Computed values

scalar-relativistic PBE0 gives an isolated pair of neutral P and Cu atoms (lowest electronic state found, relative to the separate atoms) (remark: not checked against measurements) an interaction potential at an internuclear distance of 1.8 Å of -1.325 eV and an interaction potential at an internuclear distance of 2 Å of -2.138 eV. scalar-relativistic CCSD(T) gives a pair of neutral Li and Cd atoms in vacuum (lowest electronic state found, relative to the separate atoms) (remark: not checked against measurements) an interaction potential at an internuclear distance of 0.8 Å of 76.69 eV, an interaction potential at an internuclear distance of 0.9 Å of 49.24 eV, an interaction potential at an internuclear distance of 1 Å of 32.18 eV, an interaction potential at an internuclear distance of 1.1 Å of 21.60 eV, an interaction potential at an internuclear distance of 1.2 Å of 14.93 eV and an interaction potential at an internuclear distance of 1.3 Å of 10.58 eV. scalar-relativistic CCSD(T) gives a pair of neutral Be and Au atoms in vacuum (lowest electronic state found, relative to the separate atoms) (remark: not checked against measurements) an interaction potential at an internuclear distance of 1.6 Å of 0.262 eV and an interaction potential at an internuclear distance of 1.8 Å of -1.513 eV. scalar-relativistic ωB97M-V gives a pair of neutral Be and Tl atoms in vacuum (lowest electronic state found, relative to the separate atoms) (remark: not checked against measurements) an interaction potential at an internuclear distance of 0.45 Å of 740.3 eV, an interaction potential at an internuclear distance of 0.5 Å of 549.9 eV and an interaction potential at an internuclear distance of 0.6 Å of 323.4 eV. scalar-relativistic CCSD(T) gives a pair of neutral Ru and Cd atoms in vacuum (lowest electronic state found, relative to the separate atoms) (remark: not checked against measurements) an interaction potential at an internuclear distance of 0.9 Å of 353.2 eV, an interaction potential at an internuclear distance of 1 Å of 223.4 eV, an interaction potential at an internuclear distance of 1.1 Å of 145.7 eV, an interaction potential at an internuclear distance of 1.2 Å of 96.28 eV, an interaction potential at an internuclear distance of 1.3 Å of 63.22 eV and an interaction potential at an internuclear distance of 1.4 Å of 41.76 eV. scalar-relativistic r2SCAN predicts that an isolated pair of neutral Br and Zr atoms (lowest electronic state found, relative to the separate atoms) (remark: not checked against measurements; r2SCAN's free Zr atom has a configuration that isn't the lowest in CCSD(T)) has an interaction potential at an internuclear distance of 1 Å of 180.6 eV, an interaction potential at an internuclear distance of 1.1 Å of 120.7 eV, an interaction potential at an internuclear distance of 1.2 Å of 80.88 eV, an interaction potential at an internuclear distance of 1.3 Å of 53.73 eV, an interaction potential at an internuclear distance of 1.4 Å of 34.99 eV and an interaction potential at an internuclear distance of 1.5 Å of 22.11 eV. scalar-relativistic Hartree-Fock predicts that an isolated pair of neutral Na and Ag atoms (lowest electronic state found, relative to the separate atoms) (remark: not checked against measurements) has an interaction potential at an internuclear distance of 1.1 Å of 59.75 eV, an interaction potential at an internuclear distance of 1.2 Å of 38.60 eV, an interaction potential at an internuclear distance of 1.3 Å of 25.07 eV, an interaction potential at an internuclear distance of 1.4 Å of 16.42 eV, an interaction potential at an internuclear distance of 1.5 Å of 10.87 eV and an interaction potential at an internuclear distance of 1.6 Å of 7.250 eV. scalar-relativistic Hartree-Fock predicts that a pair of neutral Ne and Ta atoms in vacuum (lowest electronic state found, relative to the separate atoms) (remark: not checked against measurements; lacks spin-orbit coupling, which matters here) has an interaction potential at an internuclear distance of 2.4 Å of 0.564 eV, an interaction potential at an internuclear distance of 2.6 Å of 0.382 eV, an interaction potential at an internuclear distance of 2.8 Å of 0.260 eV and an interaction potential at an internuclear distance of 3 Å of 0.176 eV. scalar-relativistic PBE0 predicts that a pair of neutral Ge and Cd atoms in vacuum (lowest electronic state found, relative to the separate atoms) (remark: not checked against measurements) has an interaction potential at an internuclear distance of 0.3 Å of 9446.7 eV, an interaction potential at an internuclear distance of 0.4 Å of 4445.9 eV, an interaction potential at an internuclear distance of 0.45 Å of 3179.2 eV, an interaction potential at an internuclear distance of 0.5 Å of 2259.6 eV, an interaction potential at an internuclear distance of 0.6 Å of 1220.8 eV and an interaction potential at an internuclear distance of 0.7 Å of 718.8 eV. scalar-relativistic ωB97M-V gives a pair of neutral P and Cr atoms in vacuum (lowest electronic state found, relative to the separate atoms) (remark: not checked against measurements) an interaction potential at an internuclear distance of 1.1 Å of 39.72 eV, an interaction potential at an internuclear distance of 1.2 Å of 25.15 eV, an interaction potential at an internuclear distance of 1.3 Å of 15.66 eV, an interaction potential at an internuclear distance of 1.4 Å of 9.297 eV, an interaction potential at an internuclear distance of 1.5 Å of 5.033 eV and an interaction potential at an internuclear distance of 1.6 Å of 2.212 eV. scalar-relativistic Hartree-Fock gives a pair of neutral H and S atoms in vacuum (lowest electronic state found, relative to the separate atoms) (remark: not checked against measurements) an interaction potential at an internuclear distance of 0.6 Å of 34.86 eV, an interaction potential at an internuclear distance of 0.7 Å of 18.70 eV, an interaction potential at an internuclear distance of 0.8 Å of 9.120 eV, an interaction potential at an internuclear distance of 0.9 Å of 3.492 eV, an interaction potential at an internuclear distance of 1 Å of 0.264 eV and an interaction potential at an internuclear distance of 1.1 Å of -1.492 eV. scalar-relativistic MP2 predicts that a pair of neutral Br and Lu atoms in vacuum (lowest electronic state found, relative to the separate atoms) (remark: not checked against measurements) has an interaction potential at an internuclear distance of 0.35 Å of 8549.4 eV, an interaction potential at an internuclear distance of 0.6 Å of 1554.0 eV, an interaction potential at an internuclear distance of 0.7 Å of 858.9 eV, an interaction potential at an internuclear distance of 0.8 Å of 508.2 eV, an interaction potential at an internuclear distance of 0.9 Å of 315.5 eV and an interaction potential at an internuclear distance of 1 Å of 199.9 eV. scalar-relativistic CCSD(T) predicts that a neutral He atom interacting with a second neutral He atom in vacuum (lowest electronic state found, relative to the separate atoms) (remark: the same calculation in r2SCAN missed its lab check on noble gases' repulsion below 80 eV) has an interaction potential at an internuclear distance of 0.25 Å of 88.43 eV, an interaction potential at an internuclear distance of 0.3 Å of 65.58 eV, an interaction potential at an internuclear distance of 0.35 Å of 51.36 eV, an interaction potential at an internuclear distance of 0.45 Å of 33.55 eV, an interaction potential at an internuclear distance of 0.5 Å of 27.64 eV and an interaction potential at an internuclear distance of 0.6 Å of 18.96 eV. scalar-relativistic MP2 predicts that a pair of neutral C and Sb atoms in vacuum (lowest electronic state found, relative to the separate atoms) (remark: not checked against measurements) has an interaction potential at an internuclear distance of 1.1 Å of 33.96 eV, an interaction potential at an internuclear distance of 1.2 Å of 19.99 eV, an interaction potential at an internuclear distance of 1.3 Å of 10.66 eV, an interaction potential at an internuclear distance of 1.4 Å of 4.684 eV, an interaction potential at an internuclear distance of 1.5 Å of 1.121 eV and an interaction potential at an internuclear distance of 1.6 Å of -0.860 eV. scalar-relativistic MP2 gives an isolated pair of neutral F and Tl atoms (lowest electronic state found, relative to the separate atoms) (remark: not checked against measurements; lacks spin-orbit coupling, which matters here) an interaction potential at an internuclear distance of 0.9 Å of 137.5 eV, an interaction potential at an internuclear distance of 1 Å of 86.35 eV, an interaction potential at an internuclear distance of 1.1 Å of 53.44 eV, an interaction potential at an internuclear distance of 1.2 Å of 31.46 eV, an interaction potential at an internuclear distance of 1.3 Å of 17.17 eV and an interaction potential at an internuclear distance of 1.4 Å of 8.096 eV. scalar-relativistic ωB97M-V predicts that an isolated pair of neutral C and Cd atoms (lowest electronic state found, relative to the separate atoms) (remark: not checked against measurements) has an interaction potential at an internuclear distance of 0.15 Å of 9487.6 eV, an interaction potential at an internuclear distance of 0.2 Å of 5576.5 eV, an interaction potential at an internuclear distance of 0.25 Å of 3498.4 eV, an interaction potential at an internuclear distance of 0.3 Å of 2290.9 eV, an interaction potential at an internuclear distance of 0.35 Å of 1566.5 eV and an interaction potential at an internuclear distance of 0.4 Å of 1116.3 eV. scalar-relativistic Hartree-Fock predicts that a pair of neutral Zr and Cd atoms in vacuum (lowest electronic state found, relative to the separate atoms) (remark: not checked against measurements) has an interaction potential at an internuclear distance of 0.3 Å of 11286.1 eV, an interaction potential at an internuclear distance of 0.35 Å of 7757.9 eV, an interaction potential at an internuclear distance of 0.4 Å of 5385.4 eV, an interaction potential at an internuclear distance of 0.45 Å of 3812.2 eV, an interaction potential at an internuclear distance of 0.5 Å of 2790.8 eV and an interaction potential at an internuclear distance of 0.6 Å of 1606.3 eV. scalar-relativistic LDA predicts that a pair of neutral Xe and Tl atoms in vacuum (lowest electronic state found, relative to the separate atoms) (remark: not checked against measurements) has an interaction potential at an internuclear distance of 0.4 Å of 9205.7 eV, an interaction potential at an internuclear distance of 0.45 Å of 6466.0 eV, an interaction potential at an internuclear distance of 0.5 Å of 4701.2 eV, an interaction potential at an internuclear distance of 0.6 Å of 2638.0 eV, an interaction potential at an internuclear distance of 0.7 Å of 1535.4 eV and an interaction potential at an internuclear distance of 0.8 Å of 938.6 eV. scalar-relativistic CCSD(T) predicts that a pair of neutral Fe and Sr atoms in vacuum (lowest electronic state found, relative to the separate atoms) (remark: not checked against measurements) has an interaction potential at an internuclear distance of 1 Å of 105.6 eV, an interaction potential at an internuclear distance of 1.1 Å of 65.24 eV, an interaction potential at an internuclear distance of 1.2 Å of 40.89 eV, an interaction potential at an internuclear distance of 1.3 Å of 25.80 eV, an interaction potential at an internuclear distance of 1.4 Å of 16.46 eV and an interaction potential at an internuclear distance of 1.5 Å of 10.78 eV. scalar-relativistic PBE0 gives a pair of neutral Mn and Kr atoms in vacuum (lowest electronic state found, relative to the separate atoms) (remark: not checked against measurements) an interaction potential at an internuclear distance of 1.2 Å of 51.48 eV, an interaction potential at an internuclear distance of 1.3 Å of 34.80 eV, an interaction potential at an internuclear distance of 1.4 Å of 23.89 eV, an interaction potential at an internuclear distance of 1.5 Å of 16.58 eV, an interaction potential at an internuclear distance of 1.6 Å of 11.61 eV and an interaction potential at an internuclear distance of 1.8 Å of 5.677 eV. scalar-relativistic Hartree-Fock gives a pair of neutral Ge and Sn atoms in vacuum (lowest electronic state found, relative to the separate atoms) (remark: not checked against measurements) an interaction potential at an internuclear distance of 0.3 Å of 9726.0 eV, an interaction potential at an internuclear distance of 0.35 Å of 6546.5 eV, an interaction potential at an internuclear distance of 0.4 Å of 4625.4 eV, an interaction potential at an internuclear distance of 0.45 Å of 3277.2 eV, an interaction potential at an internuclear distance of 0.5 Å of 2336.8 eV and an interaction potential at an internuclear distance of 0.6 Å of 1287.8 eV. scalar-relativistic ωB97M-V gives an isolated pair of neutral O and I atoms (lowest electronic state found, relative to the separate atoms) (remark: not checked against measurements) an interaction potential at an internuclear distance of 0.5 Å of 856.0 eV, an interaction potential at an internuclear distance of 0.6 Å of 484.8 eV, an interaction potential at an internuclear distance of 0.7 Å of 292.1 eV, an interaction potential at an internuclear distance of 0.8 Å of 184.0 eV, an interaction potential at an internuclear distance of 0.9 Å of 116.8 eV and an interaction potential at an internuclear distance of 1 Å of 70.94 eV. scalar-relativistic CCSD(T) predicts that a pair of neutral Nb and Mo atoms in vacuum (lowest electronic state found, relative to the separate atoms) (remark: not checked against measurements) has an interaction potential at an internuclear distance of 1 Å of 179.9 eV, an interaction potential at an internuclear distance of 1.1 Å of 106.0 eV, an interaction potential at an internuclear distance of 1.2 Å of 61.46 eV, an interaction potential at an internuclear distance of 1.3 Å of 34.10 eV, an interaction potential at an internuclear distance of 1.4 Å of 17.25 eV and an interaction potential at an internuclear distance of 2 Å of -3.832 eV. scalar-relativistic ωB97M-V gives a pair of neutral Cr and Se atoms in vacuum (lowest electronic state found, relative to the separate atoms) (remark: not checked against measurements) an interaction potential at an internuclear distance of 0.6 Å of 746.3 eV, an interaction potential at an internuclear distance of 0.7 Å of 453.7 eV, an interaction potential at an internuclear distance of 0.8 Å of 282.2 eV, an interaction potential at an internuclear distance of 0.9 Å of 175.7 eV, an interaction potential at an internuclear distance of 1 Å of 110.2 eV and an interaction potential at an internuclear distance of 1.1 Å of 69.74 eV.